First-principles data

Q: What does LC-ωPBE give for the neutral Rb self-interstitial in TiLiRb2Cl6 (space group P-3m1, #164) (30-atom cell) (remark: doubtful)?
A: The calculated widest gap near the Fermi level is 3.193 eV.

Task: estimate the PBEsol result for a neutral C vacancy in Ti4SnC2Se (space group P-6m2) (32-atom cell, from the pure elements).
Answer: defect formation energy 3.05 eV

Q: What does optB86b-vdW give for the (11-20) facet of Al3Cu (space group R-3m, #166) (7.0 Å film)?
A: The density of states within about 0.2 eV of the Fermi level is 0.354 states/eV per atom.

Task: estimate the r2SCAN result for the (11-20) facet of WNb2TaC4 (space group R3m, #160) (6.3 Å film).
Answer: surface energy 3.02 J/m²

Q: What does r2SCAN give for ZnCd2Se3 (space group P3m1, #156)?
A: The lattice constant a is 4.216 Å and the lattice constant c is 10.42 Å.

Q: What does HSEsol give for the (001) facet of Zr3Hf2C2N3 (space group I4/mmm, #139) (11.4 Å film) (remark: doubtful: it includes the strain energy of another functional's geometry)?
A: The surface energy is 1.53 J/m².

Q: What does MS0 give for GaIrFeHf (space group F-43m, #216)?
A: The calculated band gap is 0.66 eV.

Q: What does r2SCAN give for a neutral vacancy on the F sublattice (site 1 of 3) in RhAgF5 (space group C2/c, #15) (28-atom cell, from the pure elements)?
A: The defect formation energy is 3.28 eV.